Calculations on tetragonal HfO10Zr4 in #87 (-1.5% biaxial strain in the (001) plane) with PET-OMat-S+D3(BJ) (machine-learned potential) yield a volume of 10.7 Å³ per atom.

Calculations on InAl4As4Sb in Imm2 (-1.2% uniaxial strain along [100]) with MACE-MPA-0 (machine-learned potential) yield a volume of 25.6 Å³ per atom.